First-principles data

## Al1 As1 In1 Sb1 in No. 156
PBE+rVV10L results
lowest optical phonon at the zone centre (negative if imaginary): 39.33 cm⁻¹

## Br1 K1 O3 in No. 160, under +3% shear between [0001] and [11-20]
PBEsol results
lowest optical phonon at the zone centre (negative if imaginary): 97.33 cm⁻¹
mean electronic relative permittivity: 3.058
long-wavelength refractive index (mean over directions): 1.749
expt.: unstrained Br1 K1 O3 (trigonal, R3m): refractive index 1.678 (at 589 nm, in the basal plane)

## Ge1 Si3 in No. 156, at p = 0.5 GPa
revPBE results
lowest optical phonon at the zone centre (negative if imaginary): 87.72 cm⁻¹

## Al3 As4 In1 in No. 215, uniaxially strained by -0.5% along [110]
PBE results
lowest optical phonon at the zone centre (negative if imaginary): 68.19 cm⁻¹